Simulation summary

Compound & Symmetry & Theory & Calculated E$_{g}$ (direct) [eV] \\
\hline
Cu$_{2}$TiF$_{6}$ & P4$_{2}$/mnm & r²SCAN & 0.49 \\